Within HSE06+D3, orthorhombic selenious anhydride in No. 26 (under biaxial strain of +1% in the (010) plane) is found to have a strain normal to the (010) plane of -0.565 %.

triclinic C₈H₁₄O₄ in No. 1 (under biaxial strain of -0.5% in the (010) plane) was studied in rVV10 (remark: doubtful: the cell may not be fully relaxed), where its strain normal to the (010) plane equals 0.476 %.

triclinic SrAg₂GeS₂Se₂ in No. 1 (under biaxial strain of -2% in the (010) plane) was studied in r2SCAN, where its strain normal to the (010) plane equals 3.234 %.

Within r2SCAN, CoIrSb2O8 in P-1 (+1.5% biaxial strain in the (010) plane) is found to have a strain normal to the (010) plane of -0.817 %.

Within r2SCAN, orthorhombic Hf₂W₂N₃ in No. 44 (under biaxial strain of -3% in the (010) plane) is found to have a strain normal to the (010) plane of 1.483 %.

Within r2SCAN, monoclinic Au₂CuSn₄ in No. 12 (under biaxial strain of +4.5% in the (010) plane) is found to have a strain normal to the (010) plane of -5.076 %.